When a N_i center in beta-Si3N4 (total magnetization (μB): 0 for q = +1, 1 for q = 0) is calculated with DD-r2SCAN + one-dimensional multiphonon theory with HSE06 coupling (remark: other routes probably dominate; such values missed their lab check badly, and real capture can be far faster), the direct MPE hole capture cross section at 300 K (initial charge 0) is 8.7e-18 cm².
When an As_O center in monoclinic HfO2 (O sublattice position coordinated by 3 Hf atoms, mean separation 2.08 Å, total spin magnetization 0 μB (charge state +5), 1 μB (charge state +4), metastable state of the +4 defect) is calculated with r2SCAN + one-dimensional multiphonon theory with HSE06 coupling (remark: it has rearranged away from the named sites; one charge is never the lowest (negative U); other routes probably dominate; depends on where the coupling is taken; such values missed their lab check badly, and real capture can be far faster), the electron-capture cross section of the +5 charge state at 300 K, direct multiphonon process is 7.3e-21 cm².
We ran r2SCAN + one-dimensional multiphonon theory with HSE06 coupling on a F_N-V_Ga pair in hexagonal GaN (total magnetization (μB): 1 for q = 0, 0 for q = -1) (remark: other routes probably dominate; depends on where the coupling is taken; such values missed their lab check badly, and real capture can be far faster) and found that its electron-capture cross section of the 0 charge state at 300 K, direct multiphonon process is 3.1e-22 cm².